Calculated properties

compound; case; functional; remark; result
GaP (space group F-43m) doped with 3.9×10²⁰ cm⁻³ Si occupying 1.56% of the Ga sublattice; periodic array of neutral dopants, at the undoped r2SCAN lattice, no spin-orbit coupling; LAK on r²SCAN geometries; not checked against measurements; "energy shift of the top of the valence band on doping, with the cores of the host atoms lined up -0.025 eV; Bloch character retained by the valence band edge 99 %; projection of the VBM state onto Si 0.1 %; ΔEC on doping (host-core aligned) -0.074 eV; spectral weight retained by the conduction band edge 90 %; Si character at the bottom of the conduction band 3.8 %"
4-atom rhenium nucleus on the surface of monolayer WS₂; lowest form found, unreacted with the surface; PBEsol; "the same calculation in r2SCAN+rVV10 missed its lab check; the intact adatom is only metastable; rests on an intact structure that is metastable against reacting with the surface"; "binding energy per atom relative to isolated adatoms (positive = bound) 3.07 eV; adatom detachment energy (one atom, final state an isolated adatom) 4.74 eV"